Simulation summary

| formula | space group | system | method | result |
|---|---|---|---|---|
| Al5Sb3As2 | #8 | +2.25% biaxial strain in the (001) plane | SevenNet-0 (machine-learned potential) | wavenumber of the lowest-lying optical phonon at the Brillouin zone centre (negative if imaginary) 66.88 cm-1 |
| GaBNAs | P-6m2 | at 1.5 GPa | r²SCAN+D3(BJ) | wavenumber of the lowest-lying optical phonon at the Brillouin zone centre (negative if imaginary) 36.80 cm-1 |
| In4NP3 | #25 | - | PET-OMat-S (machine-learned potential) | wavenumber of the lowest-lying optical phonon at the Brillouin zone centre (negative if imaginary) 56.84 cm-1 |
| InGaN2 | P3m1 | -3% uniaxial strain along [0001] | r2SCAN meta-GGA | wavenumber of the lowest-lying optical phonon at the Brillouin zone centre (negative if imaginary) 112.2 cm-1 |
| CN6O | #62 | at 4 GPa | rVV10 | wavenumber of the lowest-lying optical phonon at the Brillouin zone centre (negative if imaginary) 42.70 cm-1 |
| NbRuP | #216 | - | GGA-PBEsol | wavenumber of the lowest-lying optical phonon at the Brillouin zone centre (negative if imaginary) 247.0 cm-1; orientation-averaged phonon thermal conductivity at room temperature 34.96 W/(m·K); average lattice thermal conductivity of the isotopically pure crystal at room temperature 36.88 W/(m·K) |
| AgCuIn | #107 | -3% biaxial strain in the (100) plane | r2SCAN meta-GGA | wavenumber of the lowest-lying optical phonon at the Brillouin zone centre (negative if imaginary) 101.6 cm-1 |
| AuLiCu2 | P4/mmm | - | GGA-PBEsol | wavenumber of the lowest-lying optical phonon at the Brillouin zone centre (negative if imaginary) 131.6 cm-1; phonon contribution to the basal-plane electrical resistivity at room temperature 4.087 μΩ cm; ρ_c (phonon-limited, 300 K) 3.977 μΩ cm; electron-phonon coupling parameter 0.176; mean free path of electrons at room temperature 25.91 nm |
| RbCuSe | #187 | - | vdW-DF | wavenumber of the lowest-lying optical phonon at the Brillouin zone centre (negative if imaginary) 78.18 cm-1 |
| Ag2TlBiI4Br2 | P1 | - | GGA-PBEsol | wavenumber of the lowest-lying optical phonon at the Brillouin zone centre (negative if imaginary) 21.51 cm-1; direction-averaged optical dielectric constant 6.107; directionally averaged long-wavelength refractive index 2.471 |
| YZnAsO | R-3m | - | GGA-PBEsol | wavenumber of the lowest-lying optical phonon at the Brillouin zone centre (negative if imaginary) 65.42 cm-1 |
| BaCaZnTe3 | #63 | +2.25% shear strain between [001] and [100] | r2SCAN meta-GGA | wavenumber of the lowest-lying optical phonon at the Brillouin zone centre (negative if imaginary) 29.30 cm-1; direction-averaged optical dielectric constant 6.394; directionally averaged long-wavelength refractive index 2.529 |
| IrN2 | P21/c | +1.2% uniaxial strain along [010] | GGA-PBEsol | wavenumber of the lowest-lying optical phonon at the Brillouin zone centre (negative if imaginary) 174.9 cm-1 |
| SnGeSeTe | Pmn21 | - | DFT-LDA | wavenumber of the lowest-lying optical phonon at the Brillouin zone centre (negative if imaginary) 19.72 cm-1 |
| Ti2PdNiZn2In2 | #115 | - | PET-OMat-S (machine-learned potential) | wavenumber of the lowest-lying optical phonon at the Brillouin zone centre (negative if imaginary) 26.06 cm-1 |
| InAl3P3Sb | #156 | - | GGA-PBEsol | wavenumber of the lowest-lying optical phonon at the Brillouin zone centre (negative if imaginary) 45.61 cm-1 |